DFT results

the RPA on a reaction (on r²SCAN's orbitals, with some energies from r²SCAN) predicts that KAs$_4$O$_6$N$_3$ (space group P6/mmm) (reaction: release_N2) (remark: from its rivals) has an energy to give off N2 by the RPA of -0.46 eV per molecule.